Computed values

In3Al (Pm-3m, #221) by GGA-PBE (remark: doubtful: the cell and its end members may not have kept one structure) -> mixing enthalpy (reference states: Al and In, both in space group Fm-3m) 124.7 meV/atom